Calculated properties

Se₂S [P1] was studied in r2SCAN+rVV10, where its splitting of the top two valence bands equals 0.21 eV.